First-principles data

| Formula | Space group | lab value | Method | Result |
|---|---|---|---|---|
| cubic ordered CuTe0.25S0.75 | P-43m | - | r2SCAN+rVV10 | ρ 5.34 g/cm^3; ΔE vs. competing phases 4 meV/atom; cohesive energy 3.77 eV atom⁻¹; total density of states (TDOS) at EF 0.51 per eV per atom |
| tetragonal CsAgBrCl | P4/nmm | - | r2SCAN+rVV10 | ρ 4.47 g/cm^3; ΔE vs. competing phases 16 meV/atom; cohesive energy 3.06 eV atom⁻¹ |
| trigonal Ta2SiNS4 | P-3m1 | - | r2SCAN+rVV10 | ρ 6.57 g/cm^3; ΔE vs. competing phases 227 meV/atom; cohesive energy 5.82 eV atom⁻¹; total density of states (TDOS) at EF 0.18 per eV per atom |
| hexagonal CsZrO(BO3) | P-62m | - | r²SCAN | ρ 4.72 g/cm^3; ΔE vs. competing phases 42 meV/atom; cohesive energy 6.37 eV atom⁻¹ |
| cubic CsNbMoN4 | F-43m | - | r²SCAN | ρ 3.83 g/cm^3; ΔE vs. competing phases 49 meV/atom; cohesive energy 5.28 eV atom⁻¹ |
| BaTi2SnO6 | R3m | - | r2SCAN+rVV10 | ρ 5.86 g/cm^3; ΔE vs. competing phases 65 meV/atom; cohesive energy 6.25 eV atom⁻¹ |
| cubic ScNb2Al | Fm-3m | - | r2SCAN+rVV10 | ρ 5.79 g/cm^3; ΔE vs. competing phases 375 meV/atom; cohesive energy 5.27 eV atom⁻¹; total density of states (TDOS) at EF 1.17 per eV per atom |
| orthorhombic Na3AlSb2 | Ibam | - | r2SCAN+rVV10 | ρ 3.41 g/cm^3; ΔE vs. competing phases 0 meV/atom; cohesive energy 2.61 eV atom⁻¹ |
| tetragonal Ti3O4 | I4/mmm | - | GGA-PBEsol | ρ 5.06 g/cm^3; total density of states (TDOS) at EF 0.31 per eV per atom |
| TlICl2 | R-3m | - | r2SCAN+rVV10 | ρ 5.51 g/cm^3; cohesive energy 2.34 eV atom⁻¹ |
| CaAl2Te4 | I422 | - | r2SCAN+rVV10 | ρ 4.58 g/cm^3; ΔE vs. competing phases 27 meV/atom; cohesive energy 3.72 eV atom⁻¹ |
| mullite-type Bi2Ga4O9 | - | - | r²SCAN | ρ 7.14 g/cm^3; cohesive energy 4.61 eV atom⁻¹ |
| cubic MgP | Fm-3m | - | r²SCAN | ρ 2.44 g/cm^3; ΔE vs. competing phases 430 meV/atom; cohesive energy 2.84 eV atom⁻¹; total density of states (TDOS) at EF 0.73 per eV per atom |
| B2 ZrZn | - | - | r²SCAN | ρ 7.09 g/cm^3; ΔE vs. competing phases -37 meV/atom; cohesive energy 3.90 eV atom⁻¹; total density of states (TDOS) at EF 0.16 per eV per atom |
| Pb2HfO4 | Fmm2 | - | DFT-LDA | ρ 10.28 g/cm^3 |
| cubic ordered AgCd0.5Zn0.5 | Fm-3m | - | r²SCAN | ρ 9.50 g/cm^3; ΔE vs. competing phases 42 meV/atom; cohesive energy 2.09 eV atom⁻¹; total density of states (TDOS) at EF 0.25 per eV per atom |
| Ga5Si9As6 | P-4m2 | - | r²SCAN | ρ 4.05 g/cm^3; ΔE vs. competing phases 55 meV/atom; cohesive energy 3.86 eV atom⁻¹; total density of states (TDOS) at EF 0.16 per eV per atom |
| orthorhombic Ba2HfSbO6 | Cmmm | - | r²SCAN | ρ 7.46 g/cm^3; ΔE vs. competing phases 67 meV/atom; cohesive energy 5.91 eV atom⁻¹ |
| β-lithium sodium sulfate | - | density 2.54 g/cm³ (hexagonal) | r²SCAN | ρ 2.55 g/cm^3; ΔE vs. competing phases -3 meV/atom; cohesive energy 4.43 eV atom⁻¹ |
| triclinic silver tantalate | P-1 | AgTaO3 (perovskite type): density 9.244 g/cm³ (X-ray cell volume) | r²SCAN | ρ 7.82 g/cm^3; cohesive energy 6.05 eV atom⁻¹ |
| monoclinic LuCI | P2_1/c | - | r2SCAN+rVV10 | ρ 7.43 g/cm^3; ΔE vs. competing phases 14 meV/atom; cohesive energy 5.55 eV atom⁻¹; total density of states (TDOS) at EF 0.10 per eV per atom |
| cubic RhBe | P2_13 | RhBe (Pm-3m): density 9.036 g/cm³ (X-ray density) | r²SCAN | ρ 8.41 g/cm^3; total density of states (TDOS) at EF 0.536 per eV per atom |
| hexagonal TiMoP | P-62m | - | r²SCAN | ρ 6.78 g/cm^3; ΔE vs. competing phases -115 meV/atom; cohesive energy 5.55 eV atom⁻¹; total density of states (TDOS) at EF 0.35 per eV per atom |
| K8Li6Be6GeF30 | Pm-3 | - | r2SCAN+rVV10 | ρ 2.16 g/cm^3; ΔE vs. competing phases 23 meV/atom; cohesive energy 4.68 eV atom⁻¹ |
| cubic Ra3Ba | Pm-3m | - | r²SCAN | ρ 4.68 g/cm^3; ΔE vs. competing phases 26 meV/atom; cohesive energy 1.58 eV atom⁻¹; total density of states (TDOS) at EF 0.88 per eV per atom |
| K4MgSb2 | R-3m | - | r2SCAN+rVV10 | ρ 2.25 g/cm^3; ΔE vs. competing phases 103 meV/atom; cohesive energy 2.12 eV atom⁻¹ |
| RaMo3S3 | P63/m | - | r2SCAN+rVV10 | ρ 6.88 g/cm^3; cohesive energy 5.19 eV atom⁻¹ |
| 2H delafossite copper indium oxide | - | - | r²SCAN | ρ 6.39 g/cm^3; ΔE vs. competing phases 18 meV/atom; cohesive energy 4.32 eV atom⁻¹ |
| NiPS4 | P42/mcm | - | r²SCAN | ρ 2.13 g/cm^3; ΔE vs. competing phases 94 meV/atom; cohesive energy 3.56 eV atom⁻¹ |
| tetragonal hafnium orthosilicate | I4_1/amd | density 7 g/cm³ (tetragonal, 298 K) | r²SCAN | ρ 6.97 g/cm^3; ΔE vs. competing phases -41 meV/atom; cohesive energy 7.19 eV atom⁻¹ |
| monoclinic TlGeCl3 | P2_1/m | - | r2SCAN+rVV10 | ρ 4.56 g/cm^3; ΔE vs. competing phases -30 meV/atom; cohesive energy 3.17 eV atom⁻¹ |
| orthorhombic CaPtH5 | Immm | - | r²SCAN | ρ 5.98 g/cm^3; cohesive energy 3.29 eV atom⁻¹; total density of states (TDOS) at EF 0.037 per eV per atom |